Calculated properties

ωB97X-D3(BJ) gives the gas-phase ligand exchange Ir(acac)(CO)2 + AlI3 → IrI(CO)2 + Al(acac)I2 (acac: acetylacetonate) an Ir-I distance (new bond, first product) of 2.52 Å, an Ir–I Mayer bond order in the first product (new bond) of 1.04, a charge on Ir in the first product from Hirshfeld population analysis of 0.05 e, an Al-O bond length in the second product (bond formed by the reaction) of 1.80 Å, a Mayer bond order of the second product's new aluminum–oxygen bond of 1.59 and a Hirshfeld charge at the Al center of the second product of 0.38 e.